[r2SCAN] tetragonal FePd2 in I4/mmm, tetragonal, dilute solid solution of silicon (remark: it replaces Fe; with a chemical potential of -0.19 eV for the replaced atom): heat of solution from its element = -1.46 eV